First-principles data

Formula & Symmetry & Functional & Remark & Calculated band gap Eg [eV] \\
\hline
Zn2Ga2Sn2Sb5P & C2 & HSE06 & doubtful & 0.33 \\
CdNbAu₂ & P4/mmm & PBEsol+DMFT & - & 0.00 \\